formula, system, functional, remark, result
reaction Cu(dmap)* → Cu(CH3N(CH3)CH2C(CH3)O)* + H* on Al/Cu-terminated θ-CuAl2(101), dmap: 1-dimethylamino-2-propoxide, rev-vdW-DF2, "this method missed its lab check; the barrier may be too low, as DFT didn't follow the whole path", "forward barrier E_a,fwd, referenced to the adsorbed reactant 1.71 eV"
bond scission in HCOOH* to give HCO* and OH* on Ir(211) with a pre-existing CH₂CHCH₂ adlayer of density 1.8 nm⁻², surface cell area 1.09 nm², RPBE//rev-vdW-DF2, -, "forward barrier E_a,fwd, referenced to the adsorbed reactant 0.58 eV; E_a,rev (from separately adsorbed products) 1.32 eV; change in apparent activation energy relative to the clean surface, both measured from the gas phase 0.15 eV"
N₂O* decomposition to NO* and N* on the (0001) face of ruthenium carrying 2.5 acetylacetonate groups per square nanometer, "1.59 nm² cell, acac: acetylacetonate", optB88-vdW//rev-vdW-DF2, the same calculation in rev-vdW-DF2 missed its lab check on clean surfaces' barriers, "forward barrier E_a,fwd, referenced to the adsorbed reactant 0.11 eV; E_a,rev (from separately adsorbed products) 1.94 eV; TS energy vs. gas-phase reactant -1.31 eV"
the reaction Al(CH3)2Cl* → Al(CH3)Cl* + CH3* on Al-terminated NiAl(100), -, RPBE//rev-vdW-DF2, it probably has a faster way to split, "forward barrier E_a,fwd, referenced to the adsorbed reactant 0.00 eV; TS energy vs. gas-phase reactant -1.08 eV"
the reaction SiHF3* → SiHF2* + F* on Rh(100), -, rev-vdW-DF2, this method missed its lab check; it probably has a faster way to split; DFT didn't follow the whole path, "forward barrier E_a,fwd, referenced to the adsorbed reactant 0.73 eV; TS energy vs. gas-phase reactant 0.52 eV"
the reaction ZrBr3* → ZrBr2* + Br* on Al-terminated D023-ZrAl3(110), -, r2SCAN+rVV10//rev-vdW-DF2, the same calculation in rev-vdW-DF2 missed its lab check, "forward barrier E_a,fwd, referenced to the adsorbed reactant 0.29 eV"
bond scission in CH₃OH* to give CH₃* and OH* on Mo(110) with a pre-existing CO adlayer of density 7.1 nm⁻², surface cell area 1.12 nm², rev-vdW-DF2, "this method missed its lab check on clean surfaces' barriers; a lower path, on which other bonds change too, may exist", "forward barrier E_a,fwd, referenced to the adsorbed reactant 1.25 eV; E_a,rev (from separately adsorbed products) 2.60 eV; change in apparent activation energy relative to the clean surface, both measured from the gas phase -0.11 eV"
reaction AlH(Cp)* → AlH* + (Cp)* on Al/Cu-terminated η2-CuAl(001) (axes b < c < a), -, rev-vdW-DF2, this method missed its lab check, "forward barrier E_a,fwd, referenced to the adsorbed reactant 0.28 eV"
reaction SiH3CH3* → SiH2CH3* + H* on Si-terminated C54-TiSi2(111) precovered with 3.9 (Cp) per nm², surface cell area 1.82 nm², optB88-vdW//rev-vdW-DF2, the same calculation in rev-vdW-DF2 missed its lab check on clean surfaces' barriers; the layer has a lower arrangement that the search missed, "forward barrier E_a,fwd, referenced to the adsorbed reactant 1.05 eV; TS energy vs. gas-phase reactant 0.62 eV"
"SiH₂I₂* → SiH₂I* + I* on CoSi₂(111), Si-terminated, 1.3 iPr-amd nm⁻² precoverage", "1.49 nm² cell, iPr-amd: N,N'-diisopropylacetamidinate", optB88-vdW//rev-vdW-DF2, the same calculation in rev-vdW-DF2 missed its lab check on clean surfaces' barriers, "forward barrier E_a,fwd, referenced to the adsorbed reactant 0.48 eV; E_a,rev (from separately adsorbed products) 1.63 eV; TS energy vs. gas-phase reactant -0.22 eV"
the reaction SiCl4* → SiCl3* + Cl* on Ni/Si-terminated NiSi(111) precovered with 2.6 PF3 per nm², 1.16 nm² cell, optB88-vdW//rev-vdW-DF2, the same calculation in rev-vdW-DF2 missed its lab check on clean surfaces' barriers, "forward barrier E_a,fwd, referenced to the adsorbed reactant 0.69 eV; TS energy vs. gas-phase reactant 0.14 eV; change in apparent activation energy relative to the clean surface, both measured from the gas phase 0.11 eV"
the reaction CCCHCC* → CCHCC* + C* on Al/Ru-terminated RuAl(110), -, optB88-vdW//rev-vdW-DF2, the same calculation in rev-vdW-DF2 missed its lab check, "forward barrier E_a,fwd, referenced to the adsorbed reactant 1.61 eV"